Simulation summary

compound	theory	density of states within about 0.2 eV of the Fermi level [states/eV per atom]	mean Fermi velocity [10⁵ m/s]	shear modulus (Hill average) [GPa]	Young's modulus (Hill average) [GPa]	elastic constant C11 [GPa]	elastic constant C12 [GPa]
3R-tantalum(IV) sulfide	PBE+D3(BJ)	0.729	2.785	35.47	88.37	205.6	66.88